[LAK ΔSCF on r2SCAN geometries] monoclinic HfO2(010) between TiN(001) electrodes with 7.5 more O per nm², N atom (bonded to 1 N at 1.40 Å and 3 Ti at 2.01 to 2.07 Å; 2.6 Å from the defect's centre; in the electrode's outer plane) at interstitial O (0.3 Å into the electrode from the electrode's outer plane) in a stack (remark: atoms' shifts narrowly missed their lab check; one small model of the interface; includes a wider rearrangement of the stack; atoms move off their sites): Fermi-level-referenced N 1s binding energy (calibrated with one measured line) = 397.49 eV, N 1s BE shift vs. the mean BE inside the defect-free electrode = 0.49 eV
[ωB97M-V/SMD//B3LYP-D4] the aqueous cleavage of the Si-Ge bond of Si(OH)3-GeH3 (a cluster model of SiGe) by HF2⁻ with NH4⁺, 3 further explicit waters, etchant at 1 mol/L, its parts already together, associative path (remark: this method missed its lab check): product complex (PC) electronic energy relative to infinitely separated reactants = -150.2 kJ mol⁻¹
[ωB97M-V//ωB97X-D3(BJ)] the gas-phase protolysis InCp + HBr → InBr + CpH: heat of reaction ΔH at 298 K = -42.7 kJ mol⁻¹, Gibbs free energy of reaction at 100 °C and 1 bar = -51.1 kJ mol⁻¹, Gibbs free energy of reaction at 200 °C and 1 bar = -53.2 kJ mol⁻¹, Gibbs free energy of reaction at 300 °C and 1 bar = -55.0 kJ mol⁻¹, Gibbs free energy of reaction at 400 °C and 1 bar = -56.7 kJ mol⁻¹
[RPBE] Mo-for-Si substitution at the coincidence interface of O-terminated α-quartz SiO2(0001) on tetragonal MoSi2(110), Γ = 1/1.59 nm⁻² (antisite atoms), 9:7 surface-cell registry, azimuthal rotation 19°, SiO2 strained 4.4% and 4% (remark: the same calculation in r2SCAN missed its lab check; an idealized interface, with no sites tried inside the SiO2; the partner has distorted; the fracture surfaces are metastable; the conductor would break within itself first; the bare oxygen-rich face may have a lower form): Rice–Wang ΔW_sep per antisite atom, antisite on the MoSi2 fracture surface (negative = embrittling) = -0.33 eV
[rev-vdW-DF2] CH3 adsorbate on the Co/Si-terminated CoSi(100) slab with a pre-existing Si adlayer of 13.7 atoms nm⁻², surface cell area 1.17 nm² (remark: this method missed its lab check on clean surfaces): adsorption energy (negative values indicate binding) = -2.87 eV, E_ads − E_ads(clean surface), positive if weaker = -0.58 eV
[ωB97M-V//r2SCAN+rVV10] β-ZrF4(-111) surface, reaction Zr* + 4 F* + 3 C2H6(g) → Zr vacancy + ZrF(C2H5)3(g) + 3 HF(g) at a top Zr atom (originally bonded to 6 F), 1.80 nm² surface cell (remark: r2SCAN+rVV10 missed its lab check on which materials etch): overall reaction energy, normalized per atom removed = 10.26 eV
[r2SCAN ΔSCF on r2SCAN+rVV10 geometries] am-HfO2 with a surface OH concentration of 6.7 per nm², O atom (in a molecule with no bond to the surface; bonded to H and S; donating an H bond to O) of intact adsorbed MeSO3H, θ = 0.84 nm⁻² (remark: its lab check passed, but had no case like this; one small patch, and a learned potential made the glass; at best metastable, as a reacted form is lower): O 1s core-level binding energy (CLBE, from the surface's pre-adsorption vacuum level, aligned to one measured peak) = 537.70 eV, ΔBE(O 1s) vs. the substrate peak = 3.35 eV, O 1s CLS in the initial-state approximation, relative to the substrate peak = 2.15 eV, screening component of the substrate-referenced oxygen 1s binding-energy shift = 1.20 eV
[r2SCAN+rVV10] polar orthorhombic (Pca21) HfO2 with Sc on 6.25% of the cation sites and Mo on 3.12% of the cation sites, fully relaxed, single Hf29Sc2MoO64 SQS: mean Born effective charge on Sc atoms = 4.05 e, mean Born effective charge on Hf atoms = 5.23 e, mean Born effective charge on Mo atoms = 6.31 e, mean Born effective charge on O atoms = -2.59 e
[rev-vdW-DF2] a bilayer of GaSe-type GaInS2 (S-Ga-In-S from the bottom) on PtSe2 in AbC CaaC stacking, sites lettered from the bottom, anions in capitals, strained to a common lattice (remark: not checked against measurements): potential step (top vacuum minus bottom vacuum) = -269.1 mV
[HSE06 on r2SCAN geometries] amorphous Ga2O3 (a-Ga2O3), Ga atom (bonded to 5 O; to 4 O without the defect; 2.38 Å from the defect) at interstitial H (charge -1; as a hydroxyl; nearest metals Ga at 2.4 Å, Ga at 2.6 Å, Ga at 2.6 Å, Ga at 2.7 Å and Ga at 2.8 Å) (remark: such values missed their lab check; a learned potential made the glass; metals trap two of the electrons; includes a lasting rearrangement of the glass): ⁷¹Ga QCC (C_Q) = 19.5 MHz
[rev-vdW-DF2] an adlayer of CH3O on Ir(100), 1.19 nm² cell: ΔEf per adsorbate at θ = 0.8 nm⁻² (ref. CH4(g), H2O(g), H2(g)) = 0.59 eV, ΔEf per adsorbate at θ = 2.5 nm⁻² (ref. CH4(g), H2O(g), H2(g)) = 0.59 eV, ΔEf per adsorbate at θ = 4.2 nm⁻² (ref. CH4(g), H2O(g), H2(g)) = 0.64 eV, ΔEf per adsorbate at θ = 5.0 nm⁻² (ref. CH4(g), H2O(g), H2(g)) = 0.66 eV, ΔEf per adsorbate at θ = 6.7 nm⁻² (ref. CH4(g), H2O(g), H2(g)) = 0.69 eV, ΔEf per adsorbate at θ = 7.6 nm⁻² (ref. CH4(g), H2O(g), H2(g)) = 0.82 eV
[LAK on r2SCAN geometries] amorphous indium gallium oxide with an atomic In:Ga ratio of 1:2, O atom (bonded to 3 Ga; 2.79 Å from the defect) at an O vacancy holding one H (charge +1; as H on metal; the missing O was bonded to 3 Ga; nearest metals Ga at 1.7 Å, Ga at 1.9 Å, Ga at 2.2 Å, In at 3.2 Å and Ga at 3.7 Å) (remark: such values missed their lab check; a learned potential made the glass; includes a lasting rearrangement of the glass): C_Q (e²qQ/h) of ¹⁷O = 6.31 MHz
[HSE06-D3(BJ)] AlN(10-10), clean surface, band of the symmetric N-C stretch of CH3 bonded to N (the higher in wavenumber of 2 such; 3 modes per cell) at the reacting site after the step Hf(NMe2)4 → Hf(NMe2)3* + NMe2*, cell area 0.9 nm² (remark: the product may have lower forms): mean length of the bonds involved in the stretch = 1.449 Å
[PBEsol ΔSCF on r2SCAN+rVV10 geometries] clean m-ZrO2(-111), Cl atom (in Cl3Ti; bonded to Ti) of the adsorbed product of the step TiCl3* → TiCl2* + Cl* (earlier: TiCl4 dissociates at its bond to Cl), θ = 0.75 nm⁻² (remark: its lab check passed, but had no case like this; the product may have lower forms): Cl 2p3/2 core-level binding energy (CLBE, from the surface's pre-adsorption vacuum level, aligned to one measured peak) = 203.79 eV
[PBEsol ΔSCF on r2SCAN geometries] BN (F-43m), C on B's site next to C on B's site, charge 0, atom: C with 3 N at 1.47 Å and 1 C at 1.53 Å, part of the defect (remark: such values missed their lab check): C 1s core-level binding energy shift relative to substitutional C on the N site in charge state -1 = 7.45 eV
[r2SCAN] near-interface V_Ga, fully strained (pseudomorphic) Al0.25Ga0.75N on GaN(0001), 4.2 Å into the GaN from interface 2, the N face, (000-1), of GaN against Al0.25Ga0.75N, at a site bonded to 4 N, Fermi level at the VBM of GaN, against α-Ga (remark: one site in one model; not checked against measurements): E_form(q = 0) = 7.45 eV, E_form(q = -1) = 8.39 eV, E_form(q = -2) = 9.74 eV, E_form(q = -3) = 11.49 eV